Calculated properties

Formula & Symmetry & Theory & Formation enthalpy [eV/atom] \\
\hline
Ca3AsClBr2 & P4/mmm & RPA@r2SCAN & -2.13 \\